## In1 O3 Sc1 (space group Pmn21)
r²SCAN results
energy of formation: -2.65 eV/atom

## Au1 C1 Ti2 (space group R-3m)
MACE-MPA-0 (machine-learned potential) results
energy of formation: -0.70 eV/atom

## K2InLiTeSe (space group I212121)
AM05 results
remark: doubtful: it includes the strain energy of another functional's geometry
energy of formation: -0.74 eV/atom

## O4 Rb1 Se1 (space group P-1)
MACE-MPA-0 (machine-learned potential) results
energy of formation: -1.12 eV/atom